1. MgPdF6(01-12)/ZnO(10-10) interface: r2SCAN+rVV10 with HSE06 band edges hole barrier from the film into the substrate -2.75 eV, electron barrier from the substrate into the film -1.03 eV
2. Y3InN (space group Pm-3m): r2SCAN shear modulus 70 GPa, Young's modulus E 167 GPa